DFT results

Within r2SCAN, an O atom (bonded to 2 In and 1 Zn; 1.82 Å from the defect) at interstitial H (charge -1; as a hydroxyl; nearest metals Ga at 2.5 Å, In at 2.6 Å, Zn at 2.8 Å, Zn at 2.9 Å and In at 3.1 Å) in InGaZnO₄ in the amorphous phase (remark: such values missed their lab check; a learned potential made the glass; it may ionize in a larger cell; metals trap two of the electrons, and in HSE06 such forms are almost never as stable as charge +1) is found to have a ¹⁷O quadrupolar coupling constant C_Q of 3.46 MHz and an asymmetry parameter of the nuclear quadrupole interaction of 0.48.